{"compound": "ordered SrSi0.25Ge0.75", "space_group": "Pmm2", "system": "substitutional arsenic on the germanium site (AsGe) (site 3 of 3), site fraction 1/12", "method": "HSE06", "substitution energy [eV]": -0.38}
{"compound": "InSr2As2 (100)", "space_group": "Cmc2_1", "system": "8.6 Å thick", "method": "PBEsol", "calculated smallest direct gap [eV]": 0.409}
{"compound": "BaZnSn", "space_group": "Cmcm", "method": "r2SCAN", "density of states within about 0.4 eV of the Fermi level [states/eV per atom]": 0.283}
{"compound": "MoWZrN2", "space_group": "Cc", "system": "neutral boron interstitial (B_i), 30-atom host supercell", "method": "PBEsol", "density of states within about 0.4 eV of the Fermi level [states/eV per atom]": 0.444}
{"compound": "Cd4S3Se", "space_group": "C2/m", "method": "SevenNet-0 (machine-learned potential)", "formation energy [eV/atom]": -0.50}
{"compound": "Sc2GeTe", "space_group": "R3m", "method": "r2SCAN", "density of states within about 0.2 eV of the Fermi level [states/eV per atom]": 0.196, "mean Fermi velocity [10⁵ m/s]": 4.336}
{"compound": "LaAu2GaSn", "space_group": "P4/nmm", "system": "(100) surface, 4.5 Å film", "method": "HSE06", "work function [eV]": 3.64}
{"compound": "CaNiSiGe2", "space_group": "I4mm", "system": "(100) surface, 8.4 Å film", "method": "PBEsol", "surface energy [J/m2]": 0.98}